Calculated properties

compound, symmetry, theory, result
Ba8CuN2, C2/m, r2SCAN+rVV10, μ_0M_s 0.013 T; spin polarisation at the Fermi level 22 %
C10H10BaO8S2, C2/c, r2SCAN+rVV10, splitting of the top two valence bands 0.00 eV